Simulation summary

At the r2SCAN+U level, colquiriite-type LiSrCrF6 (remark: the magnetic order is undecided) shows a highest magnetic moment on any atom of 2.41 Bohr magnetons, a μ_0M_s of 0.29 T and an energetic preference for ferromagnetism over the lowest-lying alternative ordering of 0.0 meV per magnetic atom.
According to PBE, cubic CuV2O4 in Fd-3m has a highest magnetic moment on any atom of 1.04 Bohr magnetons, a μ_0M_s of 0.00 T, a modulus of the electron spin polarization P(EF) of 0.0 % and an energetic preference for ferromagnetism over the lowest-lying alternative ordering of -7 meV per magnetic atom.
According to r2SCAN+U, monoclinic AlCrO3 in C2/m has a highest magnetic moment on any atom of 2.42 Bohr magnetons, a μ_0M_s of 0.00 T and an energetic preference for ferromagnetism over the lowest-lying alternative ordering of -4 meV per magnetic atom.
At the r2SCAN+U level, tetragonal RbVF4 in P4/mmm shows a highest magnetic moment on any atom of 1.50 Bohr magnetons, a μ_0M_s of 0.00 T and an energetic preference for ferromagnetism over the lowest-lying alternative ordering of -22 meV per magnetic atom.
According to r2SCAN+U, monoclinic LiFe2F6 in P2 has a highest magnetic moment on any atom of 4.07 Bohr magnetons, a μ_0M_s of 0.58 T and an energetic preference for ferromagnetism over the lowest-lying alternative ordering of -25 meV per magnetic atom.
According to r2SCAN+U, NaW2O6 in P4/m (remark: the magnetic order is undecided) has a highest magnetic moment on any atom of 0.22 Bohr magnetons, a μ_0M_s of 0.03 T and a modulus of the electron spin polarization P(EF) of 16 %.
According to r2SCAN, NaVTcO5 in C2/c has a highest magnetic moment on any atom of 1.33 Bohr magnetons, a μ_0M_s of 0.00 T and an energetic preference for ferromagnetism over the lowest-lying alternative ordering of -225 meV per magnetic atom.
According to r2SCAN+U+rVV10, tetragonal Mn5ZrSi8O24 in P4/nbm (remark: the magnetic order is undecided) has a highest magnetic moment on any atom of 4.41 Bohr magnetons and a μ_0M_s of 0.66 T.
According to r2SCAN+rVV10, spinel Li2MnCl4 has a highest magnetic moment on any atom of 4.28 Bohr magnetons, a μ_0M_s of 0.00 T and an energetic preference for ferromagnetism over the lowest-lying alternative ordering of -3 meV per magnetic atom.
At the r2SCAN+rVV10 level, cubic Rb2ReI6 in Fm-3m shows a highest magnetic moment on any atom of 2.11 Bohr magnetons, a μ_0M_s of 0.00 T and an energetic preference for ferromagnetism over the lowest-lying alternative ordering of -22 meV per magnetic atom.
At the r2SCAN level, rhombohedral CaEu3MgTe5 in R3m (remark: the magnetic order is undecided) shows a highest magnetic moment on any atom of 6.92 Bohr magnetons, a μ_0M_s of 0.74 T, a modulus of the electron spin polarization P(EF) of 100 % and an energetic preference for ferromagnetism over the lowest-lying alternative ordering of 1 meV per magnetic atom.
According to r2SCAN+rVV10, rhombohedral Na2TlGdCl6 in R-3 (remark: the magnetic order is undecided) has a highest magnetic moment on any atom of 6.94 Bohr magnetons, a μ_0M_s of 0.28 T and an energetic preference for ferromagnetism over the lowest-lying alternative ordering of 0.0 meV per magnetic atom.
According to r2SCAN, AgMnF5 in C2/c has a highest magnetic moment on any atom of 2.64 Bohr magnetons, a μ_0M_s of 0.36 T and a modulus of the electron spin polarization P(EF) of 100 %.
According to r2SCAN, orthorhombic CoF4 in Cmce has a highest magnetic moment on any atom of 3.24 Bohr magnetons and a μ_0M_s of 0.94 T.
At the r2SCAN level, monoclinic AgPtO3 in Cc shows a highest magnetic moment on any atom of 0.31 Bohr magnetons, a μ_0M_s of 0.20 T, a modulus of the electron spin polarization P(EF) of 77 % and an energetic preference for ferromagnetism over the lowest-lying alternative ordering of 11 meV per magnetic atom.
According to r2SCANh, cubic RbNiMoF6 in F-43m has a highest magnetic moment on any atom of 1.77 Bohr magnetons, a μ_0M_s of 0.43 T and an energetic preference for ferromagnetism over the lowest-lying alternative ordering of 10 meV per magnetic atom.